- zircon-type hafnium orthosilicate, point defect Sb_{Hf}, N↑ − N↓ equivalent to 1 μB at q = -4 and 0 μB at q = -5: DFT-r2SCAN (remark: one charge is never the lowest (negative U); it has rearranged away from the named sites; an unsure charge correction; such energies were too low in their lab check) vertical optical transition energy for electron ionization at q = -5 1.62 eV, photon energy of vertical emission on hole capture at charge -5, if radiative 4.37 eV